{"formula": "Cr (elemental chromium)", "sg": "No. 229", "xc": "PBEsol+SOC", "density of states within about 0.2 eV of the Fermi level [states/eV per atom]": 0.696}
{"formula": "Au3Cu2", "case": "(001)-cut slab, thickness ≈ 13 Å, indexed as {111} in the underlying tetragonal cell", "xc": "LDA", "remark": "doubtful", "density of states within about 0.2 eV of the Fermi level [states/eV per atom]": 0.312}
{"formula": "(001) La2Ni3Si2 surface", "sg": "No. 12", "case": "slab thickness = 5.9 Å", "xc": "r2SCAN+rVV10", "density of states within about 0.2 eV of the Fermi level [states/eV per atom]": 0.715}
{"formula": "(100) SrIn8 surface", "sg": "No. 139", "case": "slab thickness = 14.7 Å", "xc": "HSE", "remark": "doubtful", "density of states within about 0.2 eV of the Fermi level [states/eV per atom]": 0.306}
{"formula": "WTi3Mo2C6", "sg": "C2/m", "case": "(110) surface, 8.6 Å film", "xc": "HSE", "density of states within about 0.2 eV of the Fermi level [states/eV per atom]": 0.292}
{"formula": "Sc4InBiN2", "sg": "P-6m2", "xc": "HSE", "density of states within about 0.2 eV of the Fermi level [states/eV per atom]": 0.411}
{"formula": "(11-20) BaSrPt2Ga2 surface", "sg": "No. 164", "case": "slab thickness = 8.7 Å", "xc": "optB88-vdW", "density of states within about 0.2 eV of the Fermi level [states/eV per atom]": 0.628}
{"formula": "(100) Ti5WZn2 surface", "sg": "No. 139", "case": "slab thickness = 6.8 Å", "xc": "BEEF-vdW", "density of states within about 0.2 eV of the Fermi level [states/eV per atom]": 1.579}